Relaxed structures from a DFT study of these cases:
- the reaction Zr(OH)3* + F* + H2O(g) → Zr(OH)4* + HF(g) at the added Zr atom (originally bonded to 6 F) on β-ZrF4(100) with one added ZrF4 unit
- the reaction Zr(OH)4* → Zr(OH)4(g) at the added Zr atom (originally bonded to 6 F) on β-ZrF4(100) with one added ZrF4 unit
- the reaction Zr* + 4 F* → ZrF4(g) at the added Zr atom (originally bonded to 6 F) on β-ZrF4(100) with one added ZrF4 unit
- the reaction Zr* + 4 F* + 4 H2O(g) → Zr(OH)4(g) + 4 HF(g) at the added Zr atom (originally bonded to 6 F) on β-ZrF4(100) with one added ZrF4 unit
- the etch reaction ZrF4(s) + 4 H2O(g) → Zr(OH)4(g) + 4 HF(g) of bulk ZrF4 (C2/c)
- the added Zr atom (originally bonded to 6 F) carrying 3 OH (the surface has 3 F fewer) on β-ZrF4(100) with one added ZrF4 unit
- the added Zr atom (originally bonded to 6 F) carrying 4 OH (the surface has 4 F fewer) on β-ZrF4(100) with one added ZrF4 unit

They can include metastable forms and reference structures, such as a clean host or a free molecule. Learned potentials proposed many of the starting structures, and made any amorphous part.

A slab (F128H4O4Zr33), relaxed in r2SCAN+rVV10 with the first 54 atoms held:
169
Lattice="12.5928 0 0 3.1541 12.1914 0 0 0 35" pbc="T T F"
F 8.293 0.229 6.013
F 3.203 1.425 6
F 3.574 6.325 6.014
F 11.076 7.521 6
F 10.513 4.226 6.604
F 6.764 6.041 6.618
F 5.794 10.322 6.604
F 14.638 12.137 6.617
F 1.495 4.386 6.896
F 9.369 10.482 6.896
F 5.878 0.895 7.079
F 13.751 6.991 7.079
F 4.005 3.724 7.285
F 11.879 9.819 7.285
Zr 4.113 1.719 7.613
Zr 2.83 5.574 7.57
Zr 11.987 7.815 7.613
Zr 10.704 11.67 7.57
F 10.845 2.102 8.087
F 6.126 8.197 8.088
F 8.74 5.354 8.188
F 4.021 11.45 8.188
F 11.486 5.972 8.32
F 6.767 12.068 8.32
F 4.787 5.819 8.4
F 12.66 11.915 8.4
Zr 11.532 0.152 8.48
Zr 10.416 4.125 8.471
Zr 6.812 6.248 8.48
Zr 5.697 10.221 8.471
F 7.436 0.999 9.049
F 2.662 2.151 9
F 2.717 7.094 9.049
F 10.536 8.247 9.001
F 0.376 1.393 9.327
F 5.309 2.244 9.284
F 8.855 3.015 9.265
F 12.305 3.808 9.312
F 6.688 4.335 9.289
F 8.249 7.488 9.327
F 13.182 8.34 9.285
F 4.135 9.111 9.265
F 7.586 9.904 9.312
F 14.561 10.431 9.289
F 2.225 4.56 9.396
F 10.1 10.656 9.396
F 10.72 0.757 10.428
Zr 7.088 2.545 10.386
Zr 1.327 2.974 10.4
F 10.132 5.055 10.414
F 6.001 6.853 10.428
Zr 2.369 8.641 10.386
Zr 9.201 9.069 10.4
F 5.413 11.15 10.414
F 6.211 0.962 11.446
F 1.845 1.192 11.444
F 14.025 7.033 11.407
F 11.001 9.432 11.45
F 8.645 1.64 11.485
F 3.079 3.364 11.511
F 5.615 3.502 11.535
F 8.03 4.05 11.476
F 13.401 4.638 11.546
F 9.692 7.29 11.456
F 3.9 7.736 11.511
F 7.526 8.556 11.483
F 3.299 10.16 11.471
F 12.293 2.449 11.568
F 13.504 9.522 11.593
F 8.675 10.714 11.58
F 5.547 9.584 12.35
Zr 4.669 11.493 12.335
F 12.222 0.098 12.39
Zr 10.603 1.456 12.369
F 10.304 3.482 12.377
Zr 9.385 5.39 12.36
F 7.485 6.184 12.386
Zr 5.904 7.568 12.357
F 5.077 5.705 12.778
F 11.409 5.687 12.789
F 6.663 11.774 12.774
F 12.979 11.762 12.752
F 4.598 1.792 13.117
Zr 13.419 5.999 13.132
F 10.586 11.329 13.059
Zr 4.324 3.815 13.171
F 2.691 5.18 13.201
Zr 12.121 9.91 13.176
Zr 8.674 12.084 13.185
F 12.454 7.884 13.287
F 2.246 7.462 13.778
F 7.185 8.137 13.912
F 10.36 8.975 13.876
F 1.521 0.669 13.965
F 6.859 1.241 14.024
F 9.283 1.763 13.966
F 6.264 3.635 14.026
F 13.075 4.034 14.019
F 8.682 4.298 14.046
F 9.386 6.72 13.965
F 11.803 1.877 14.089
F 2.676 2.831 14.056
F 4.679 7.919 14.053
F 14.094 9.807 14.08
F 3.982 10.424 14.076
F 8.383 10.292 14.166
Zr 3.088 8.817 15.048
F 4.743 0.31 15.14
Zr 0.992 2.333 15.112
Zr 7.828 2.712 15.134
F 4.202 4.49 15.127
F 12.996 6.234 15.139
F 11.921 10.625 15.116
Zr 8.822 8.386 15.197
F 7.718 6.651 15.811
F 10.785 7.568 15.864
F 3.393 6.934 16.063
F 13.952 8.294 16.129
F 0.225 0.672 16.168
F 8.15 0.901 16.174
F 6.036 2.272 16.244
F 9.651 3.02 16.162
F 2.592 1.512 16.311
F 1.887 3.987 16.259
F 7.268 9.23 16.269
F 9.777 9.903 16.284
F 4.701 9.08 16.445
F 15.248 10.323 16.428
F 12.23 3.023 16.515
F 7.466 4.211 16.467
F 13.331 11.814 16.84
F 11.6 5.348 17.03
F 5.408 5.615 17.047
Zr 12.412 7.214 16.977
Zr 4.518 1.19 17.061
Zr 3.402 5.142 17.052
Zr 11.243 11.218 17.135
F 6.772 11.494 17.316
F 12.177 9.295 17.388
F 9.352 12.133 17.416
F 4.064 3.207 17.476
F 8.933 7.739 17.479
F 14.058 6.183 17.637
Zr 7.396 5.897 17.767
Zr 15.1 11.855 17.776
Zr 10.72 3.545 17.906
F 9.323 5.113 17.875
Zr 5.99 9.697 17.949
F 6.32 7.657 18.078
F 4.445 11.286 18.083
F 11.633 1.56 18.448
F 11.802 12.067 18.735
F 9.309 2.682 18.828
O 11.337 7.294 18.83
F 10.341 10.102 18.781
F 3.529 5.373 18.919
F 4.418 1.083 18.959
F 6.751 4.664 19.067
O 7.803 9.707 19.102
H 8.162 10.607 19.112
H 11.373 6.413 19.249
F 14.559 10.856 19.286
F 11.546 4.395 19.44
Zr 9.501 8.371 19.43
F 5.031 9.317 19.542
O 8.236 6.748 19.63
H 7.938 6.3 20.427
O 9.854 8.519 21.285
H 10.004 8.537 22.228

A slab (F128H4O4Zr33), relaxed in r2SCAN+rVV10 with the first 54 atoms held:
169
Lattice="12.5928 0 0 3.1541 12.1914 0 0 0 35" pbc="T T F"
F 8.293 0.229 6.013
F 3.203 1.425 6
F 3.574 6.325 6.014
F 11.076 7.521 6
F 10.513 4.226 6.604
F 6.764 6.041 6.618
F 5.794 10.322 6.604
F 14.638 12.137 6.617
F 1.495 4.386 6.896
F 9.369 10.482 6.896
F 5.878 0.895 7.079
F 13.751 6.991 7.079
F 4.005 3.724 7.285
F 11.879 9.819 7.285
Zr 4.113 1.719 7.613
Zr 2.83 5.574 7.57
Zr 11.987 7.815 7.613
Zr 10.704 11.67 7.57
F 10.845 2.102 8.087
F 6.126 8.197 8.088
F 8.74 5.354 8.188
F 4.021 11.45 8.188
F 11.486 5.972 8.32
F 6.767 12.068 8.32
F 4.787 5.819 8.4
F 12.66 11.915 8.4
Zr 11.532 0.152 8.48
Zr 10.416 4.125 8.471
Zr 6.812 6.248 8.48
Zr 5.697 10.221 8.471
F 7.436 0.999 9.049
F 2.662 2.151 9
F 2.717 7.094 9.049
F 10.536 8.247 9.001
F 0.376 1.393 9.327
F 5.309 2.244 9.284
F 8.855 3.015 9.265
F 12.305 3.808 9.312
F 6.688 4.335 9.289
F 8.249 7.488 9.327
F 13.182 8.34 9.285
F 4.135 9.111 9.265
F 7.586 9.904 9.312
F 14.561 10.431 9.289
F 2.225 4.56 9.396
F 10.1 10.656 9.396
F 10.72 0.757 10.428
Zr 7.088 2.545 10.386
Zr 1.327 2.974 10.4
F 10.132 5.055 10.414
F 6.001 6.853 10.428
Zr 2.369 8.641 10.386
Zr 9.201 9.069 10.4
F 5.413 11.15 10.414
F 1.835 1.189 11.447
F 14.055 7.041 11.414
F 9.721 7.282 11.403
F 6.213 0.987 11.484
F 8.648 1.631 11.472
F 3.074 3.346 11.515
F 5.599 3.502 11.537
F 8.033 4.027 11.481
F 13.382 4.653 11.523
F 3.912 7.745 11.516
F 10.976 9.414 11.492
F 3.304 10.15 11.478
F 8.671 10.764 11.51
F 12.289 2.46 11.568
F 7.564 8.559 11.557
F 13.495 9.543 11.568
Zr 9.378 5.408 12.341
F 7.477 6.168 12.306
Zr 4.667 11.488 12.341
F 12.224 0.102 12.37
Zr 10.602 1.472 12.359
F 10.298 3.493 12.381
Zr 5.909 7.563 12.384
F 5.57 9.591 12.392
F 12.985 11.776 12.714
F 5.081 5.708 12.811
F 11.388 5.686 12.826
F 6.664 11.804 12.769
F 10.58 11.299 13.046
Zr 13.412 5.984 13.123
F 4.629 1.79 13.2
Zr 4.314 3.808 13.178
F 2.685 5.169 13.171
F 12.475 7.873 13.229
Zr 12.159 9.925 13.159
Zr 8.681 12.055 13.188
F 2.229 7.426 13.845
F 9.268 1.793 13.949
F 9.322 6.852 13.851
F 8.349 10.118 13.939
F 1.503 0.648 13.976
F 6.278 3.642 14.009
F 13.067 3.995 13.984
F 8.663 4.373 14.039
F 6.891 1.189 14.084
F 11.784 1.848 14.09
F 2.661 2.819 14.053
F 4.628 7.944 14.053
F 7.103 7.936 14.051
F 10.558 9.027 14.087
F 14.065 9.765 14.085
F 3.928 10.425 14.081
Zr 0.969 2.315 15.118
Zr 7.832 2.757 15.121
F 4.181 4.51 15.121
F 12.995 6.171 15.124
Zr 3.068 8.812 15.084
F 12.069 10.925 15.054
F 4.809 0.176 15.151
Zr 8.862 8.405 15.232
F 10.713 7.287 15.772
F 9.669 10.333 15.958
F 9.649 3.148 16.085
F 8.061 6.694 16.12
F 3.453 6.949 16.115
F 0.177 0.665 16.198
F 6.015 2.279 16.189
F 1.852 3.939 16.246
F 13.979 8.264 16.216
F 7.256 9.262 16.197
F 8.261 1.004 16.262
F 2.59 1.463 16.273
F 15.075 10.408 16.409
F 12.181 3.02 16.498
F 7.43 4.226 16.49
F 4.628 9.179 16.464
Zr 12.347 7.176 16.924
F 11.895 9.264 16.915
Zr 11.157 11.241 16.93
Zr 4.513 1.197 17.054
Zr 3.332 5.132 17.06
F 11.551 5.319 17.195
F 5.366 5.522 17.151
F 6.847 11.496 17.311
F 4.024 3.2 17.423
F 9.335 8.398 17.384
F 6.3 0.116 17.513
F 13.112 11.733 17.532
F 14.031 6.126 17.574
Zr 10.69 3.465 17.935
Zr 7.311 5.808 17.912
F 6.299 7.639 17.926
Zr 6.045 9.697 17.923
Zr 15.159 11.82 17.862
F 4.511 11.294 18.039
F 9.235 4.952 18.097
F 11.72 1.518 18.47
F 9.282 2.347 18.603
O 11.575 7.548 18.777
O 10.785 10.473 18.808
F 4.381 1.169 18.938
F 3.445 5.311 18.931
F 7.78 9.655 18.957
F 6.742 4.631 19.277
O 8.279 6.965 19.404
F 11.522 4.056 19.541
H 11.696 6.95 19.533
Zr 9.683 8.616 19.502
F 5.112 9.313 19.522
F 14.855 10.899 19.48
H 10.467 11.102 19.475
H 8.581 6.412 20.14
F 9.423 9.909 20.911
O 10.329 7.434 20.971
H 10.298 7.749 21.878

A slab (F128H4O4Zr33), relaxed in r2SCAN+rVV10 with the first 54 atoms held:
169
Lattice="12.5928 0 0 3.1541 12.1914 0 0 0 35" pbc="T T F"
F 8.293 0.229 6.013
F 3.203 1.425 6
F 3.574 6.325 6.014
F 11.076 7.521 6
F 10.513 4.226 6.604
F 6.764 6.041 6.618
F 5.794 10.322 6.604
F 14.638 12.137 6.617
F 1.495 4.386 6.896
F 9.369 10.482 6.896
F 5.878 0.895 7.079
F 13.751 6.991 7.079
F 4.005 3.724 7.285
F 11.879 9.819 7.285
Zr 4.113 1.719 7.613
Zr 2.83 5.574 7.57
Zr 11.987 7.815 7.613
Zr 10.704 11.67 7.57
F 10.845 2.102 8.087
F 6.126 8.197 8.088
F 8.74 5.354 8.188
F 4.021 11.45 8.188
F 11.486 5.972 8.32
F 6.767 12.068 8.32
F 4.787 5.819 8.4
F 12.66 11.915 8.4
Zr 11.532 0.152 8.48
Zr 10.416 4.125 8.471
Zr 6.812 6.248 8.48
Zr 5.697 10.221 8.471
F 7.436 0.999 9.049
F 2.662 2.151 9
F 2.717 7.094 9.049
F 10.536 8.247 9.001
F 0.376 1.393 9.327
F 5.309 2.244 9.284
F 8.855 3.015 9.265
F 12.305 3.808 9.312
F 6.688 4.335 9.289
F 8.249 7.488 9.327
F 13.182 8.34 9.285
F 4.135 9.111 9.265
F 7.586 9.904 9.312
F 14.561 10.431 9.289
F 2.225 4.56 9.396
F 10.1 10.656 9.396
F 10.72 0.757 10.428
Zr 7.088 2.545 10.386
Zr 1.327 2.974 10.4
F 10.132 5.055 10.414
F 6.001 6.853 10.428
Zr 2.369 8.641 10.386
Zr 9.201 9.069 10.4
F 5.413 11.15 10.414
F 14.061 7.032 11.401
F 9.716 7.28 11.404
F 6.207 0.992 11.486
F 1.84 1.194 11.45
F 8.646 1.626 11.474
F 3.081 3.362 11.505
F 5.6 3.502 11.537
F 8.032 4.027 11.481
F 13.39 4.649 11.531
F 3.915 7.745 11.516
F 10.979 9.404 11.488
F 3.308 10.152 11.471
F 8.665 10.763 11.507
F 12.289 2.462 11.568
F 7.557 8.561 11.551
F 13.508 9.543 11.585
Zr 9.378 5.407 12.344
F 7.478 6.169 12.311
Zr 4.667 11.49 12.342
F 12.226 0.105 12.359
Zr 10.6 1.47 12.359
F 10.292 3.488 12.376
Zr 5.907 7.565 12.384
F 5.57 9.597 12.404
F 12.995 11.772 12.728
F 5.086 5.706 12.825
F 11.387 5.675 12.824
F 6.668 11.807 12.771
F 10.583 11.297 13.008
Zr 13.411 5.993 13.115
F 4.635 1.792 13.218
Zr 4.314 3.805 13.176
F 2.691 5.186 13.2
F 12.453 7.865 13.182
Zr 12.149 9.924 13.158
Zr 8.685 12.053 13.185
F 2.214 7.463 13.823
F 9.336 6.862 13.853
F 8.376 10.116 13.946
F 1.495 0.63 13.984
F 9.271 1.792 13.956
F 2.622 2.82 13.991
F 6.296 3.629 14.001
F 13.05 4.026 14.004
F 8.672 4.378 14.046
F 7.107 7.947 14.039
F 6.906 1.168 14.099
F 11.787 1.849 14.086
F 4.629 7.949 14.052
F 10.584 9.033 14.128
F 3.88 10.413 14.065
F 13.985 9.75 14.162
F 4.832 0.167 15.145
Zr 0.968 2.326 15.109
Zr 7.834 2.756 15.13
F 4.198 4.432 15.135
F 12.994 6.227 15.116
Zr 3.069 8.806 15.098
F 12.001 11.015 15.054
Zr 8.848 8.388 15.244
F 10.684 7.288 15.826
F 3.454 6.883 16.046
F 9.653 10.28 16.012
F 9.661 3.152 16.078
F 8.012 6.669 16.081
F 0.197 0.692 16.221
F 2.615 1.497 16.226
F 6.015 2.265 16.194
F 1.867 3.939 16.231
F 7.229 9.247 16.19
F 8.269 1.019 16.312
F 14.056 8.257 16.312
F 15.062 10.45 16.391
F 12.188 3.04 16.49
F 7.437 4.209 16.509
F 4.585 9.144 16.486
F 11.934 9.265 16.828
Zr 12.369 7.189 16.926
Zr 11.15 11.238 16.921
Zr 4.508 1.177 17.046
Zr 3.347 5.115 17.068
F 5.377 5.532 17.146
F 11.582 5.335 17.198
F 6.776 11.505 17.194
F 9.231 8.341 17.42
F 6.291 0.078 17.511
F 4.031 3.181 17.469
F 14.042 6.103 17.575
F 13.074 11.67 17.615
Zr 10.692 3.494 17.925
Zr 7.322 5.819 17.916
Zr 6.061 9.709 17.938
Zr 15.154 11.828 17.863
F 6.322 7.651 17.951
F 4.5 11.305 18.036
F 9.265 5.024 18.056
F 11.659 1.53 18.439
F 9.251 2.444 18.62
F 10.736 10.346 18.696
O 11.6 7.589 18.777
F 4.315 1.073 18.926
F 3.464 5.325 18.935
O 7.788 9.778 19.054
F 6.757 4.605 19.25
F 11.535 4.069 19.533
O 8.243 6.939 19.477
H 11.716 6.95 19.498
Zr 9.64 8.588 19.52
F 5.07 9.342 19.515
F 14.898 10.989 19.53
H 7.762 10.29 19.88
H 8.502 6.368 20.214
F 10.315 7.39 20.92
O 9.343 9.826 21.022
H 9.687 9.618 21.895

A slab (F128H4O4Zr33), relaxed in r2SCAN+rVV10 with the first 54 atoms held:
169
Lattice="12.5928 0 0 3.1541 12.1914 0 0 0 35" pbc="T T F"
F 8.293 0.229 6.013
F 3.203 1.425 6
F 3.574 6.325 6.014
F 11.076 7.521 6
F 10.513 4.226 6.604
F 6.764 6.041 6.618
F 5.794 10.322 6.604
F 14.638 12.137 6.617
F 1.495 4.386 6.896
F 9.369 10.482 6.896
F 5.878 0.895 7.079
F 13.751 6.991 7.079
F 4.005 3.724 7.285
F 11.879 9.819 7.285
Zr 4.113 1.719 7.613
Zr 2.83 5.574 7.57
Zr 11.987 7.815 7.613
Zr 10.704 11.67 7.57
F 10.845 2.102 8.087
F 6.126 8.197 8.088
F 8.74 5.354 8.188
F 4.021 11.45 8.188
F 11.486 5.972 8.32
F 6.767 12.068 8.32
F 4.787 5.819 8.4
F 12.66 11.915 8.4
Zr 11.532 0.152 8.48
Zr 10.416 4.125 8.471
Zr 6.812 6.248 8.48
Zr 5.697 10.221 8.471
F 7.436 0.999 9.049
F 2.662 2.151 9
F 2.717 7.094 9.049
F 10.536 8.247 9.001
F 0.376 1.393 9.327
F 5.309 2.244 9.284
F 8.855 3.015 9.265
F 12.305 3.808 9.312
F 6.688 4.335 9.289
F 8.249 7.488 9.327
F 13.182 8.34 9.285
F 4.135 9.111 9.265
F 7.586 9.904 9.312
F 14.561 10.431 9.289
F 2.225 4.56 9.396
F 10.1 10.656 9.396
F 10.72 0.757 10.428
Zr 7.088 2.545 10.386
Zr 1.327 2.974 10.4
F 10.132 5.055 10.414
F 6.001 6.853 10.428
Zr 2.369 8.641 10.386
Zr 9.201 9.069 10.4
F 5.413 11.15 10.414
F 1.836 1.191 11.448
F 14.058 7.039 11.411
F 9.719 7.281 11.405
F 6.211 0.986 11.482
F 8.646 1.63 11.473
F 3.076 3.352 11.511
F 5.6 3.501 11.537
F 8.032 4.028 11.481
F 13.385 4.652 11.525
F 3.913 7.744 11.515
F 10.975 9.414 11.493
F 3.305 10.15 11.477
F 8.669 10.764 11.51
F 12.289 2.461 11.568
F 7.562 8.559 11.557
F 13.498 9.544 11.571
Zr 9.378 5.407 12.342
F 7.477 6.169 12.311
Zr 4.666 11.488 12.342
F 12.223 0.102 12.367
Zr 10.601 1.471 12.358
F 10.296 3.491 12.378
Zr 5.908 7.563 12.383
F 5.57 9.592 12.395
F 12.984 11.775 12.718
F 5.082 5.706 12.813
F 11.386 5.683 12.824
F 6.665 11.804 12.77
F 10.58 11.297 13.045
Zr 13.411 5.987 13.12
F 4.629 1.79 13.202
Zr 4.314 3.807 13.178
F 2.687 5.173 13.182
F 12.468 7.872 13.213
Zr 12.157 9.924 13.161
Zr 8.682 12.056 13.183
F 2.219 7.43 13.845
F 9.326 6.854 13.857
F 8.353 10.118 13.944
F 1.501 0.643 13.976
F 9.269 1.793 13.952
F 2.648 2.82 14.03
F 6.283 3.641 14.005
F 13.062 4.008 13.99
F 8.668 4.374 14.042
F 4.624 7.94 14.048
F 6.895 1.19 14.079
F 11.785 1.851 14.085
F 7.102 7.94 14.052
F 10.562 9.025 14.097
F 14.05 9.761 14.1
F 3.918 10.42 14.076
F 4.821 0.177 15.147
Zr 0.968 2.319 15.11
Zr 7.83 2.756 15.122
F 4.189 4.48 15.13
F 12.969 6.193 15.119
Zr 3.069 8.809 15.091
F 12.059 10.931 15.059
Zr 8.854 8.405 15.233
F 10.68 7.307 15.815
F 9.669 10.313 15.977
F 9.648 3.143 16.087
F 8.055 6.696 16.123
F 3.445 6.924 16.096
F 0.178 0.675 16.196
F 6.013 2.272 16.19
F 1.858 3.94 16.239
F 13.992 8.262 16.237
F 7.249 9.256 16.205
F 8.255 1.002 16.271
F 2.596 1.477 16.254
F 15.077 10.413 16.413
F 12.183 3.029 16.488
F 7.426 4.226 16.487
F 4.617 9.158 16.457
Zr 12.35 7.178 16.928
F 11.9 9.256 16.913
Zr 11.158 11.237 16.936
Zr 4.508 1.184 17.048
Zr 3.336 5.123 17.067
F 11.551 5.323 17.184
F 5.365 5.532 17.161
F 6.816 11.496 17.244
F 4.027 3.186 17.448
F 9.28 8.412 17.435
F 6.296 0.105 17.521
F 13.114 11.732 17.539
F 14.028 6.117 17.574
Zr 10.695 3.467 17.929
Zr 7.317 5.805 17.919
F 6.325 7.645 17.946
Zr 6.049 9.697 17.935
Zr 15.165 11.828 17.861
F 4.517 11.313 18.029
F 9.241 4.959 18.082
F 11.722 1.534 18.46
F 9.285 2.362 18.612
O 11.567 7.54 18.786
O 10.814 10.449 18.809
F 4.342 1.103 18.935
F 3.438 5.304 18.937
O 7.751 9.731 19.12
F 6.748 4.604 19.264
O 8.278 6.938 19.432
F 11.523 4.083 19.53
H 11.677 6.884 19.493
Zr 9.663 8.616 19.51
F 5.008 9.312 19.474
F 14.875 10.963 19.509
H 10.556 11.066 19.511
H 7.7 10.294 19.906
H 8.56 6.373 20.165
F 10.256 7.443 20.942
F 9.49 9.937 20.931

A slab (F128H4O4Zr33), relaxed in r2SCAN+rVV10 with the first 54 atoms held:
169
Lattice="12.5928 0 0 3.1541 12.1914 0 0 0 35" pbc="T T F"
F 8.293 0.229 6.013
F 3.203 1.425 6
F 3.574 6.325 6.014
F 11.076 7.521 6
F 10.513 4.226 6.604
F 6.764 6.041 6.618
F 5.794 10.322 6.604
F 14.638 12.137 6.617
F 1.495 4.386 6.896
F 9.369 10.482 6.896
F 5.878 0.895 7.079
F 13.751 6.991 7.079
F 4.005 3.724 7.285
F 11.879 9.819 7.285
Zr 4.113 1.719 7.613
Zr 2.83 5.574 7.57
Zr 11.987 7.815 7.613
Zr 10.704 11.67 7.57
F 10.845 2.102 8.087
F 6.126 8.197 8.088
F 8.74 5.354 8.188
F 4.021 11.45 8.188
F 11.486 5.972 8.32
F 6.767 12.068 8.32
F 4.787 5.819 8.4
F 12.66 11.915 8.4
Zr 11.532 0.152 8.48
Zr 10.416 4.125 8.471
Zr 6.812 6.248 8.48
Zr 5.697 10.221 8.471
F 7.436 0.999 9.049
F 2.662 2.151 9
F 2.717 7.094 9.049
F 10.536 8.247 9.001
F 0.376 1.393 9.327
F 5.309 2.244 9.284
F 8.855 3.015 9.265
F 12.305 3.808 9.312
F 6.688 4.335 9.289
F 8.249 7.488 9.327
F 13.182 8.34 9.285
F 4.135 9.111 9.265
F 7.586 9.904 9.312
F 14.561 10.431 9.289
F 2.225 4.56 9.396
F 10.1 10.656 9.396
F 10.72 0.757 10.428
Zr 7.088 2.545 10.386
Zr 1.327 2.974 10.4
F 10.132 5.055 10.414
F 6.001 6.853 10.428
Zr 2.369 8.641 10.386
Zr 9.201 9.069 10.4
F 5.413 11.15 10.414
F 6.215 0.96 11.445
F 1.853 1.195 11.445
F 14.022 7.029 11.395
F 11.004 9.418 11.447
F 8.646 1.64 11.485
F 3.078 3.377 11.51
F 5.614 3.506 11.528
F 8.029 4.053 11.477
F 13.403 4.638 11.546
F 9.683 7.289 11.461
F 3.901 7.736 11.512
F 7.517 8.553 11.466
F 3.299 10.161 11.467
F 12.295 2.449 11.569
F 13.509 9.519 11.604
F 8.667 10.699 11.597
F 5.544 9.583 12.347
Zr 4.671 11.495 12.333
F 12.225 0.102 12.382
Zr 10.601 1.455 12.37
F 10.304 3.48 12.373
Zr 9.384 5.387 12.364
F 7.482 6.184 12.402
Zr 5.907 7.568 12.357
F 5.075 5.705 12.781
F 11.408 5.685 12.789
F 6.665 11.761 12.785
F 12.988 11.762 12.767
F 10.592 11.337 13.015
F 4.6 1.793 13.093
Zr 13.421 6.002 13.122
Zr 4.325 3.813 13.169
F 2.692 5.185 13.224
Zr 12.111 9.913 13.18
Zr 8.676 12.088 13.19
F 12.443 7.882 13.283
F 2.247 7.49 13.746
F 7.214 8.177 13.89
F 10.349 8.979 13.88
F 1.517 0.66 13.968
F 9.276 1.766 13.964
F 2.668 2.822 14.038
F 6.279 3.618 14.01
F 13.067 4.039 14.015
F 9.387 6.716 13.973
F 6.854 1.217 14.053
F 11.798 1.878 14.087
F 8.691 4.299 14.052
F 4.698 7.92 14.057
F 14.049 9.805 14.118
F 3.963 10.414 14.059
F 8.435 10.335 14.239
Zr 3.09 8.809 15.042
F 4.696 0.353 15.123
Zr 0.988 2.339 15.108
Zr 7.83 2.713 15.145
F 4.221 4.444 15.133
F 13.032 6.246 15.131
F 11.841 10.646 15.119
Zr 8.823 8.371 15.206
F 7.681 6.653 15.794
F 10.806 7.561 15.842
F 3.393 6.9 16.015
F 0.214 0.674 16.161
F 8.155 0.925 16.194
F 9.66 3.021 16.171
F 1.895 3.995 16.236
F 13.992 8.291 16.167
F 2.57 1.529 16.32
F 6.025 2.285 16.25
F 7.261 9.222 16.256
F 9.779 9.831 16.42
F 2.675 10.341 16.393
F 12.246 3.024 16.526
F 7.475 4.21 16.476
F 4.685 9.052 16.458
F 13.324 11.772 16.804
Zr 4.502 1.198 17.049
F 11.594 5.348 16.992
F 5.411 5.606 17.042
Zr 12.429 7.204 16.963
Zr 3.408 5.136 17.051
Zr 11.242 11.223 17.153
F 6.734 11.504 17.279
F 8.937 7.683 17.441
F 12.169 9.281 17.364
F 9.337 12.12 17.361
F 4.047 3.201 17.504
F 14.064 6.164 17.633
Zr 7.396 5.903 17.778
Zr 15.083 11.852 17.758
Zr 10.725 3.557 17.91
F 9.327 5.121 17.878
Zr 5.988 9.703 17.938
F 6.306 7.662 18.069
F 4.414 11.262 18.096
F 11.606 1.549 18.436
F 8.691 0.028 18.689
O 11.353 7.284 18.807
F 4.448 1.044 18.947
F 9.327 2.731 18.878
F 3.54 5.399 18.912
H 8.235 10.617 18.945
O 7.86 9.724 18.981
O 10.476 10.235 19.007
F 6.746 4.682 19.08
H 11.369 6.401 19.228
F 14.487 10.826 19.234
Zr 9.546 8.414 19.329
F 11.595 4.427 19.409
O 8.244 6.8 19.608
F 5.143 9.368 19.6
H 10.859 10.787 19.701
H 7.948 6.407 20.435
F 9.8 8.414 21.205
